DFT results

compound, symmetry, system, theory, remark, result
P at the Σ9 (114)[1-10] symmetric tilt boundary in body-centred cubic W, -, "interstitial, 2.35 solute atoms per nm²", LAK + Landauer transport, the same calculation in r2SCAN missed its lab check on pure metals' clean boundaries; the functionals differ widely on the added resistance; may not be converged, segregation-induced change in GB specific resistance 0.37 fΩ m²; area-specific resistance 1.92 fΩ m²; mean electron reflectivity 59.5 %; areal Landauer conductance 0.3104 ×10¹⁵ S/m²
indium gallium zinc oxide, R3m, "As replacing Zn, ordered model, charge +1, no free-carrier scattering, 1e20 defects/cm³, 300 K, relaxation-time approximation", HSE06 (partly with r2SCAN force constants) + T-matrix and Boltzmann transport, "the same calculation in r2SCAN missed its lab check on dopants that give free carriers; the defect's scattering is probably a little low; the real, disordered material conducts heat much less well", phonon mean free path at 50% cumulative thermal conductivity 200 nm
"hydroxylated α-cristobalite SiO2(101) (single silanols, 4.9 OH/nm²)", -, "band of the symmetric C-H stretch of CH3 bonded to Si (3 modes per cell) at the reacting site before the step O-SiMe3* + MoO2Cl2 → O-MoO2Cl* + SiMe3Cl (earlier: SiMe3(NMe2) binds at O-H and loses NMe2 as HNMe2), 1.6 nm² cell", rev-vdW-DF2, not checked against measurements, infrared band strength per cell for out-of-plane polarisation 2.5 km/mol
reaction Ru(chd)(CO)3* + O* → Ru(CO)3* + cyclo[CH(O)CH2CH2CHCHCH]* on Ru(10-15) precovered with 5.9 O per nm², -, "1.69 nm² cell, chd: 1,3-cyclohexadiene", optB88-vdW//rev-vdW-DF2, "the same calculation in rev-vdW-DF2 missed its lab check on clean surfaces' barriers; the barrier may be far too high, as the path may not begin at the reactant's lowest pose; the layer rearranges into a higher form than its reference, and a lower one may exist; the search may have missed a lower arrangement of the layer; the clean surface was searched harder than the layer; only an estimate, as no saddle converged; it binds differently on the clean surface; the clean surface's cell may differ in width; the clean surface's value is doubtful", "change in transition-state energy from the clean surface, with both energies relative to the gas 1.70 eV"
"hydroxylated β-Ga2O3(010), with 5.8 terminal OH and 5.8 bridging OH per nm²", -, "surface Ga atom (bonded to 4 O, and to F of the adsorbate; 1.8 Å below the adsorbate-free surface's top heavy atom) beside intact adsorbed MoF6, coverage 0.73 per nm²", PBEsol ΔSCF on r2SCAN+rVV10 geometries, "its lab check passed, but had no case like this; its calibration, in a metal, may not carry over; at best metastable, as a reacted form is lower; a bond of the surface opens", binding energy Eb of the gallium 2p3/2 level with respect to the vacuum level of the surface without adsorbates (calibrated to one measured line) 1122.66 eV
product complex for the gas-phase abstraction reaction Ti(CH3)Cl3 + SiH3 → Ti(CH3)Cl2 + SiH3Cl, -, doublet, r2SCAN-D4//ωB97X-D3(BJ), not checked against measurements, relative enthalpy at 298 K (vs. separated reactants) -41.1 kJ mol⁻¹
CH3 adsorbed on Si-terminated CoSi2(111) precovered with 5.4 CH3 per nm², -, 1.12 nm² cell, r2SCAN+rVV10//rev-vdW-DF2, the same calculation in rev-vdW-DF2 missed its lab check on clean surfaces; the surface itself rearranges; the layer rearranges into a lower form than its reference, "adsorption energy, with more negative values meaning stronger binding -2.55 eV; coverage-induced change in adsorption energy from the clean surface (positive if weaker) -0.21 eV"
(0001) face of beta-Si3N4 carrying 6.0 NH2 and 6.0 NH groups per square nanometer, -, "etch step (*N)2(*NH)Hf(NH2) + HF(g) → (*N)2(*NH)HfF + NH3(g) (HF replacing NH2; Hf in place of the reacting Si atom; the site also has a dative bond to *NH), 1.50 nm² cell", RPBE//r2SCAN+rVV10, r2SCAN+rVV10 missed its lab check on barriers; a higher saddle may lie on the way; the saddle covers only a later part of the step; the saddle covers only part of the step; the saddle may be that of another motion, backward barrier from the surface-bound products 0.26 eV
cubic lanthanum oxide, -, "Al replacing La, on the 24d site with 6 O neighbours at a mean 2.45 Å", r2SCAN meta-GGA, this charge state isn't settled, Bader charge of the Al atom in charge state +3 2.57 e
C solute diffusion along the fcc-Ir Σ7 (321)/[-111] symmetric tilt GB, -, -, r2SCAN meta-GGA, this method missed its lab check, "segregation energy from the Ir lattice interior, most stable bulk site as reference (negative = stable segregation) -1.44 eV"
"SiMe3(NMe2) adsorbed on GaN(0001), with H on three in four of the top Ga atoms", -, "coverage 0.95 per nm², intact", r2SCAN+rVV10, the slab has an unscreened polarization field, "Bader charge on the adsorbate (net, positive for electron loss) 0.11 e; vacuum level shift upon adsorption -0.99 eV"
bare AlN(10-10), -, "C atom (bonded to 3 F and C; one of 2 alike) of intact adsorbed hexafluoroacetylacetone (enol), coverage 1.08 per nm²", r2SCAN ΔSCF on r2SCAN+rVV10 geometries, "not checked against measurements; at best metastable, as a reacted form is lower", "initial-state part of the C 1s shift (relative to C bonded to 3 F and C in gaseous Hhfac, a mean over 2 such atoms) 0.19 eV"